| Compound | Symmetry | Case | Method | Remark | CBM depth below vacuum [eV] |
|---|---|---|---|---|---|
| BaSrCdAs2 | Cmc21 | (110) facet, slab thickness = 8.7 Å | r2SCAN | - | 1.91 |
| 3R-WS2 | R3m | sheet, 1 layer | r2SCAN+rVV10 | - | 3.98 |
| ZnAlPS | R3m | (11-20) facet, slab thickness = 13.4 Å | r2SCAN | - | 3.89 |
| PbCd2SeTe2 | Cm | (010) surface, 9.0 Å film | HSE06 | - | 3.31 |
| Ni2PtF8 | C2/m | (001) facet, slab thickness = 8.3 Å | PBEsol | not the ground state | 6.18 |
| ScSbSe2Te | - | freestanding sheet | HSE12s | doubtful | 3.65 |
| TiMnS4 | P2/m | freestanding sheet, 1-layer | HSE06 | - | 5.74 |
| ordered Zr0.5Ti0.5S2 | - | substitutional Hf on the Zr site in a sheet, site fraction 1/6 | HSE12s | - | 5.47 |